Computed values

HfTa3C2As2 in P3m1, neutral C vacancy (next to 3 Hf and 3 Ta), 32-atom cell, from the pure elements by rev-vdW-DF2 (remark: doubtful: it includes the strain energy of another functional's geometry) -> E_f 3.0 eV
silver tin antimonide (Ag6SnSb) in No. 123, neutral antimony vacancy defect (Vac_Sb), supercell size: 32 atoms, reference: pure elements by GGA-PBEsol -> E_f 1.1 eV
orthorhombic gallium(III) selenide, neutral selenium vacancy defect (Vac_Se) (3-fold site), 45-atom cell, Se-rich growth conditions by GGA-PBEsol -> E_f 2.7 eV
Pt2NiCuAl2 intermetallic in No. 160, neutral copper vacancy defect (Vac_Cu), supercell size: 24 atoms, reference: pure elements by GGA-PBEsol -> E_f 0.9 eV